DFT results

According to DFT-PBEsol, PbSi$_2$N$_4$ in Pm, No. 6 has an avg. distance from Pb to its 4 NNs of 2.121 Å.